First-principles data

With r2SCAN molecular dynamics, we obtain for one impact of a neutral 25 eV Ar atom on α-quartz SiO2(0001) with 9.7 geminal silanols per nm² (incident along the normal, aimed at a point 0.1 Å from the highest Si atom, on a line that passes 1.36 Å from O at the top and 1.42 Å from O 0.2 Å below the top, slab at 0 K) (remark: not checked against measurements; a longer run might end differently; one trajectory, not a mean) a final number of broken substrate bonds of 0.00.